Computed values

With r2SCAN, we obtain for hexagonal ZnNb₄S₈ (space group P6₃/mmc) a G of 44 GPa and a Young modulus of 111 GPa.